Q: What does DFT-r2SCAN give for the point defect Sb_S in NaHS [R3m] (substituted fraction x = 1/12)?
A: The total spin moment per cell is 1 Bohr magnetons.

Task: estimate the PBEsol+D3(BJ) result for the point defect C_O in ilmenite CdSnO3 (substituted fraction x = 1/24).
Answer: total spin moment per cell 1.999 Bohr magnetons and largest single-site spin moment (m_max) 0.665 Bohr magnetons

Q: What does optB88-vdW+U give for the point defect Cr_Ta in thoreaulite (Ta2SnO6) (substituted fraction x = 1/8)?
A: The total spin moment per cell is 1.047 Bohr magnetons and the largest single-site spin moment (m_max) is 2.000 Bohr magnetons.

Task: estimate the DFT-r2SCAN result for the point defect Ba_K in CsKO2 [C2/c] (substituted fraction x = 1/8) (remark: doubtful).
Answer: total spin moment per cell 0.081 Bohr magnetons and largest single-site spin moment (m_max) 0.002 Bohr magnetons

Task: estimate the optB86b-vdW result for the point defect Sb_Ge in Na2TiGeO5 [P4/nmm] (substituted fraction x = 1/4).
Answer: total spin moment per cell 0.999 Bohr magnetons and largest single-site spin moment (m_max) 0.175 Bohr magnetons

Q: What does DFT (LDA) give for the neutral point defect V_K in Rb3KH4 [Pm-3m] (32-atom simulation cell) (remark: doubtful)?
A: The total spin moment per cell is 0.999 Bohr magnetons.

Task: estimate the PBEsol+SOC result for the point defect Pb_Mo in wolframite-type MgMoO4 (substituted fraction x = 1/4).
Answer: total spin moment per cell 1.999 Bohr magnetons, largest single-site spin moment (m_max) 0.541 Bohr magnetons and maximum absolute local orbital moment 0.002 Bohr magnetons

Q: What does DFT (LDA) give for the point defect Ge_Ga in CsGaS3 [P21/c] (substituted fraction x = 1/8)?
A: The total spin moment per cell is 1 Bohr magnetons and the largest single-site spin moment (m_max) is 0.263 Bohr magnetons.

Q: What does MS0 give for the point defect As_O (site 2 of 4) in Cs2Li2TiO4 [P-1] (substituted fraction x = 1/16)?
A: The total spin moment per cell is 0.999 Bohr magnetons and the largest single-site spin moment (m_max) is 0.354 Bohr magnetons.

Q: What does DFT-r2SCAN give for the point defect Ag_Zn in Rb4CdZnSn2 [C2/m] (substituted fraction x = 1/4) (remark: doubtful: the moment doesn't fit the electron count, so bands are partly filled on this k-mesh)?
A: The total spin moment per cell is 0.750 Bohr magnetons and the largest single-site spin moment (m_max) is 0.128 Bohr magnetons.

Q: What does r2SCAN+D3(BJ) give for the point defect Ge_N in C2NH8Br [P21/m] (substituted fraction x = 1/4)?
A: The total spin moment per cell is 1 Bohr magnetons and the largest single-site spin moment (m_max) is 0.182 Bohr magnetons.

Q: What does DFT (LDA) give for Na substituting for Sn in rutile SnO2 [P42/mnm] (25% Na) (remark: doubtful)?
A: The total spin moment per cell is 0.000 Bohr magnetons and the largest single-site spin moment (m_max) is 0.000 Bohr magnetons.